Computed values

Compound; Space group; Functional; Spacing of the two lowest CBs [eV]; mh* [m0]; Hole DOS effective mass [m0]; Valence band effective density of states Nv at 300 K [cm⁻³]; E(VB) − E(VB−1) [eV]
O6TeU; P2_1/c, No. 14; r2SCAN; 0.00; 1.8; 1.6; 5.2e+19; 0.07
BaVOF5; Pbcm; r2SCAN; 0.00; 8.9; 8.3; 6e+20; 0.00
Rb3PaF8; I4/mmm; r2SCAN; 0.00; 33; 26; 3.4e+21; 0.00
CeO5U; C2/c, No. 15; r2SCAN; 0.00; 1.1; 1.7; 5.5e+19; 0.18
Li2SrPuO6; R-3; r2SCAN; 0.97; 5.2; 15; 1.4e+21; 0.02
NpO6Ta; C2/m, No. 12; r2SCAN; 0.35; 2.8; 5.9; 3.6e+20; 0.11
BiNa2NpO6; P2_1/c, No. 14; r2SCAN; 0.00; 1.5; 1.5; 4.6e+19; 0.37
H7O8P3U; P2_12_12_1, No. 19; r2SCAN; 0.00; 6.0; 6.8; 4.4e+20; 0.00
AcO6TlU; P-31c, No. 163; r2SCAN; 0.00; 3.7; 7.0; 4.6e+20; 0.00
CeF7Na3; Cm, No. 8; r2SCAN; 0.09; 10; 19; 2.1e+21; 0.00
InK2NpO6; Fm-3m, No. 225; r2SCAN; 0.87; 2.5; 17; 1.7e+21; 0.00
LaF3 (lanthanum fluoride); P-3c1, No. 165; r2SCAN; 0.00; 2.5; 3.3; 1.5e+20; 0.02